Calculated properties

Calculations on Be2TeSe in I-42d with DFT-r2SCAN yield an E_form of -0.67 eV/atom.

With DFT-r2SCAN, we obtain for the (120) surface of Y3NiRh2 in Pnma (no spin) a surface energy of 1.30 J m⁻².

Calculations on the ordered W0.5Mo0.5SeS (10-2) surface in Pm, no. 6 with r²SCAN+rVV10 (remark: may be polar) yield a surface energy of 1.02 J m⁻².

With DFT-r2SCAN, we obtain for the Sr2TiTaO6 (110) surface in Fm-3m, no. 225 a vacuum work function of 2.68 eV.

With Meep, on r²SCAN with the gap of HSE06, we obtain for KTaN2 in I-42d, no. 122 (gap: HSE06, wavelength: 248, period: 100, width: 30, height: 150) an extinction ratio of the wire grid at 248 nm of 32.3 dB and a pass-axis transmittance of the wire grid at 248 nm of 44 %.

Calculations on Fe2Ga3N5 in Cmc2_1, no. 36 with DFT-r2SCAN yield a max. atomic moment of 3.36 μB and a magnetization of 0.00 T.

With DFT-r2SCAN, we obtain for the Nb4NiGe (301) surface in I422, no. 97 (ISPIN = 1) a vacuum work function of 3.90 eV.

With r²SCAN+rVV10, we obtain for the SnTe (11-23) surface in P6_3mc, no. 186 a surface energy of 0.40 J m⁻².